First-principles data

When the (100) surface plane of Ta₂Pd₄Au₃ (No. 12) (8.4 Å film) is calculated with HSEsol (remark: doubtful: it includes the strain energy of another functional's geometry), the γ_surf is 2.58 J/m^2.

We ran DFT-r2SCAN on Sn-site Cr in Ag₂CdSnSSe₃ (No. 8) (1 in 4) and found that its computed widest gap in the density of states around EF is 0.301 eV and its computed ε(lowest unoccupied) − ε(highest occupied) is 0.301 eV.

We ran DFT-r2SCAN on Se-site P (site 2 of 4) in ordered ZnS₀.₅Se₀.₅ (No. 6) (1 in 8) and found that its length of lattice vector a is 6.776 angstrom, its lattice parameter b is 3.852 angstrom, its unit-cell parameter c is 12.84 angstrom, its mean distance between the dopant and its 4 nearest neighbours is 2.321 angstrom and its per-atom volume change ΔV/V0 is -0.856 %.

When the (112̄0) surface plane of YRhAl₄Ge₂ (No. 166) (10.2 Å film) is calculated with HSEsol (remark: doubtful: it includes the strain energy of another functional's geometry), the γ_surf is 1.45 J/m^2.

We ran DFT-r2SCAN on ZrCoCu₂ (No. 139) (remark: without LO-TO splitting) and found that its highest-frequency Γ mode without LO–TO splitting is 246 cm⁻¹.

We ran DFT-r2SCAN on the (100) surface plane of In₅GaAs₂Sb₄ (No. 5) (20.1 Å film) and found that its γ_surf is 0.45 J/m^2.

When the (100) surface plane of vanadium dioxide (No. 63) (8.4 Å film) is calculated with DFT-PBEsol, the γ_surf is 1.31 J/m^2.

When a two-dimensional (2D) nanosheet of Zr₂SSe₂Te (No. 8) (2 layers) is calculated with HSE06+D3(BJ) (remark: doubtful: this k-mesh is coarse for a metal), the VBM depth below vacuum is 5.43 eV.

When Se-site As (site 2 of 4) in Hf₂SnS₂Se₄ (No. 156) (1 in 16) is calculated with optB88-vdW (remark: doubtful), the net spin magnetization integrated over the cell is 0.207 μ_B and the largest on-site spin moment is 0.031 μ_B.

When Cu-site Au in CaY₂Cu (No. 123) (1 in 8) is calculated with r²SCAN+SOC (remark: doubtful: it includes the strain energy of another functional's geometry), the ΔE_sub is -1.49 eV.

When the (112̄0) surface plane of Y₂Ni₂Te (No. 187) (4.0 Å film) is calculated with r²SCAN+rVV10, the D(E) averaged from about 0.2 eV below to about 0.2 eV above EF is 0.667 states/eV per atom.

When a (110) surface slab of RuIr₈ (about 12 Å thick ({100} on the underlying cubic axes), with Co for the outermost Ir) is calculated with DFT-HSE06, the net spin moment is 0.99 Bohr magnetons per atom.

We ran DFT-PBEsol on Nb-site Li in A15 Nb₃Au (1 in 24) and found that its D(E) averaged from about 0.4 eV below to about 0.4 eV above EF is 1.046 states/eV per atom.

When Ga₄AlAsSb₄ (No. 8) is calculated with N12, the volume is 27.4 Å^3/atom.

We ran DFT (LDA) on a neutral Zr-on-Si antisite (next to 6 Sc and 3 Zr) in ScZrSi (P-62m) (27-atom cell) and found that its D(E) averaged from about 0.4 eV below to about 0.4 eV above EF is 0.976 states/eV per atom.

We ran SG4 on the (010) surface plane of HfGeN₂O (No. 9) (6.2 Å film) (remark: doubtful: the cells may differ in a second way, such as a distortion that only some of them made, so their differences needn't come from the stated change) and found that its VBM depth below vacuum is 5.46 eV.

We ran DFT-HSE06 on Sc-site Hf (site 1 of 2) in LaY₃Sc₄O₁₂ (No. 6) (1 in 8) and found that its computed widest gap in the density of states around EF is 5.938 eV and its computed ε(lowest unoccupied) − ε(highest occupied) is 0.000 eV.

We ran SevenNet-0 (machine-learned potential) on Ir₆Zn₃AlGa₂ (No. 65) and found that its polycrystalline transverse sound velocity is 1.563 km/s and its θD from the mean sound velocity is 218.4 K.

When a neutral missing S atom (site 4 of 5) in a sheet of ordered W₀.₆Mo₀.₄S₂ (30-atom cell, from the pure elements) is calculated with BLYP (remark: doubtful: it includes the strain energy of another functional's geometry), the energy of formation is 2.17 eV.

When Co₃Ni₅Cu₂ (No. 156) is calculated with DFT-PBEsol, the D(E) averaged from about 0.4 eV below to about 0.4 eV above EF is 1.080 states/eV per atom, the DOS spin polarization near EF is -65.94 % and the largest on-site spin moment is 1.740 μ_B.

When a neutral Te-on-S antisite defect (site 3 of 3) in Mo₂V₂S₃Te₅ (No. 156) (36-atom cell) is calculated with SOGGA, the D(E) averaged from about 0.4 eV below to about 0.4 eV above EF is 0.391 states/eV per atom, the DOS spin polarization near EF is -19.45 %, the net spin magnetization integrated over the cell is 4.841 μ_B and the largest on-site spin moment is 0.846 μ_B.

We ran r²SCAN+rVV10 on the (100) surface of Ba2CoB2O6 (C2/m) (12.5 Å film) (remark: not the ground state; doubtful: it includes the strain energy of another functional's geometry) and found that its γ_surf is 0.93 J/m^2.

When a neutral missing O atom (next to 1 Hf) in La₄HfZrO₁₀ (No. 38) (48-atom cell) is calculated with DFT-HSE06, the greatest distance moved by any host atom is 0.129 angstrom.

When Sn substituting for In (site 1 of 2) in In2Al4P5As (P3m1) (25% Sn) is calculated with DFT (LDA) (remark: doubtful), the net spin magnetization integrated over the cell is 0.222 μ_B and the largest on-site spin moment is 0.041 μ_B.

We ran rSCAN on a neutral missing P atom in Sr₃Ca₃As₄P₂ (No. 189) (36-atom cell) and found that its net spin magnetization integrated over the cell is 0.999 μ_B and its largest on-site spin moment is 0.049 μ_B.

When the (001) surface plane of FePTe (No. 14) (8.2 Å film) is calculated with MACE-MPA-0 (machine-learned potential), the γ_surf is 0.80 J/m^2.

When Cd-site Mn (site 3 of 4) in Cd₄Hg₃Te₇ (No. 160) (1 in 12) is calculated with DFT-r2SCAN, the ΔE_sub is -0.06 eV.

We ran evGW0@r²SCAN on ordered Ta₀.₅Nb₁.₅S₅ (No. 1) and found that its computed band gap Eg is 1.00 eV.

When CaPt₂GaSi (No. 129) is calculated with DFT-r2SCAN, the volume is 17.9 Å^3/atom.

When Sc substituting for Ta in TaMn2Ga (P4/mmm) (1 in 8) is calculated with DFT-PBEsol, the D(E) averaged from about 0.4 eV below to about 0.4 eV above EF is 0.696 states/eV per atom, the DOS spin polarization near EF is -56.54 %, the net spin magnetization integrated over the cell is 18.6 μ_B and the largest on-site spin moment is 1.385 μ_B.

We ran OFR2 on a neutral missing Se atom (site 1 of 3) in TiSn₃S₅Se₃ (No. 1) (24-atom cell) and found that its D(E) averaged from about 0.4 eV below to about 0.4 eV above EF is 0.128 states/eV per atom.

When BiTe₂ (No. 12) is calculated with rVV10, the volume is 36.4 Å^3/atom.